Simulation summary

| Formula | Symmetry | Case | Functional | Remark | Highest zone-center phonon [cm⁻¹] |
|---|---|---|---|---|---|
| BaMgOPo | P6$_3$mc, hexagonal | +3% biaxial strain in the (0001) plane, other dimensions held | HSE06 hybrid DFT | without LO-TO splitting | 627 |
| ClF$_6$K | R-3, rhombohedral | - | r2SCAN+D4 | without LO-TO splitting | 572 |